Simulation summary

formula  symmetry  functional  static relative permittivity ε_r screening a point charge
LiCa2YMg2S6  C2/m, no. 12  r²SCAN+rVV10  14.2
YInSe2  R-3m, no. 166  r²SCAN+rVV10  29.4
La2O2Te  I4/mmm, no. 139  r²SCAN  21.2
GeSi  P-3m1, no. 164  r²SCAN  13.4
Ca2MgSn2S5  R-3m, no. 166  r²SCAN+rVV10  49.3